Calculated properties

formula  space group  case  theory  average volume per atom [Å³/atom]
Pb3GeSn2  P3m1  -  WC  35.6
Mn2Fe3  Fmmm  at 12 GPa  PET-OMat-S (machine-learned potential)  10.3